r²SCAN+rVV10 predicts that the ordered Ge₀.₂₅Si₀.₇₅C(110) surface (Pmn2₁, No. 31) has a γ_surf of 2.89 J/m2. r²SCAN gives Y3BiO6 (R-3) a D_calc of 6.36 g/cm3, a formation energy with respect to competing phases of 70 meV per atom and a cohesive energy per atom of 6.33 eV/atom. PBEsol gives the intermetallic ScW₂Mo(001) surface (P4/nmm, No. 129) a work function φ of 2.95 eV. r²SCAN predicts that the (111) face of hafnium platinum indium antimonide Hf₄Pt₄InSb₃ (P4̄3m, No. 215) has a γ_surf of 1.08 J/m2. r²SCAN predicts that intermetallic ZrZnGa₂ (I4/mmm, No. 139) has a D_calc of 7.28 g/cm3, a formation energy with respect to competing phases of 57 meV per atom, a cohesive energy per atom of 3.68 eV/atom and an electronic DOS g(EF) of 0.32 per eV per atom. r²SCAN predicts that the (101̄7) face of molybdenum nitride Mo₃N₂ (R3̄m, No. 166) has a γ_surf of 2.70 J/m2. r²SCANh predicts that Ca2TiSn(SO4)6 (R3) has a volume of 14.8 Å3/atom. r²SCAN gives the (112̄0) face of strontium lanthanum indium arsenide Sr₂LaIn₅As₆ (P3m1, No. 156) (remark: on (11−20), with the saddle 0.32 eV below the gas) a dissociative adsorption barrier of gas-phase NH₃ (r2SCAN) of 0.00 eV. r²SCAN+U gives SrLaPrCo2ThO8 (P4mm) (remark: 4f moments left out) a highest magnetic moment on any atom of 2.46 μB, a spontaneous magnetization of 0.00 T and an energy of the lowest non-ferromagnetic order relative to the ferromagnetic state of -116 meV per magnetic atom. r²SCAN+rVV10 predicts that Li2MgSnS4 (Pc) has a ΔHf of -1.22 eV/atom. r²SCAN gives ZrUY₂N₅H (P1, No. 1) a K0 of 128 GPa. HSE06 gives the calcium magnesium nitride Ca₅Mg₄N₆ (C2/m, No. 12) a calculated band gap of 3.07 eV. r²SCAN predicts that AlHf6Ge16AsO48 (P1) (no spin) has a ΔHf of -2.25 eV/atom. r²SCAN gives the WTaHf₃Si₃N(112̄0) surface (P3̄1m, No. 162) a work function φ of 4.44 eV. the study of adsorption in the RPA (on RPBE's orbitals and structures) predicts that the (010) face of platinum gallium silicide Pt₃Ga₂Si₄ (Pmmn, No. 59) has a RPA energy of CO bound to a single surface atom minus that at its lowest-energy other site of -0.21 eV and an energy of on-top H relative to its most favourable other adsorption site in the random phase approximation of -0.46 eV. r²SCAN gives intermetallic TaRu₄Al₄ (Cmmm, No. 65) a D_calc of 9.13 g/cm3, a formation energy with respect to competing phases of -1 meV per atom and an electronic DOS g(EF) of 0.21 per eV per atom. r²SCAN+rVV10 predicts that the Zn₂GeTe₄(101̄6) surface (P3̄m1, No. 164) has a γ_surf of 0.19 J/m2. HSE06 gives Ba₃PO₄N (P2₁/c, No. 14) a calculated band gap of 4.63 eV. G0W0 with spin-orbit coupling predicts that the lithium magnesium tin selenide Li₂MgSn₂Se₄ (R3m, No. 160) has a calculated band gap of 1.00 eV. r²SCAN gives the tungsten silicide W₅Si₃ (P4/nmm, No. 129) a modulus of rigidity of 184 GPa and an E-modulus of 451 GPa. r²SCAN+U predicts that CrSiO₃ (Pnma, No. 62) has a total magnetic moment per atom of 0.00 μB per atom. r²SCAN predicts that the lanthanum niobium carbide La₃Nb₄C₅ (Immm, No. 71) has a ΔHf of -0.43 eV/atom. r²SCAN+D4 predicts that the lutetium telluride LuTe₃ (P1̄, No. 2) has a D_calc of 6.84 g/cm3 and an electronic DOS g(EF) of 0.188 per eV per atom. HSE06 predicts that La3ZnAlSeS6 (P63) has a calculated minimum direct energy gap of 2.86 eV and a bandgap calculated with spin–orbit coupling (SOC) of 2.61 eV.